First-principles data

Q: What does r²SCAN give for a Te dopant on an I site (TeI) in KICl₂ (potassium dichloroiodate) (R3̄m) (1 of 7 replaced)?
A: The substitution energy E_sub is 1.10 eV.

Task: estimate the BEEF-vdW result for Sr₂N₂I (P1̄).
Answer: DOS within ~0.4 eV of EF 0.423 states/eV per atom

Task: estimate the MS-B86bl result for Zr₃Hf₃B₃N₂ (Cm) (remark: doubtful: it includes the strain energy of another functional's geometry).
Answer: ΔE_mix vs. C2/m Zr₆B₃N₂ and C2/m Hf₆B₃N₂ 3.013 meV/atom

In the lab, Mo (bcc, Im-3m) shows a work function of 4.53 eV (single crystal, (001) face).
Q: What does HSE06 give for the (001) facet of A15 molybdenum (thickness t = 3.1 Å)?
A: The WF is 4.22 eV.